Computed values

Calculations on a sheet of SnBiSbTe4 in R3m (2 layers) with SCAN yield a conduction band minimum below the vacuum level of 4.38 eV.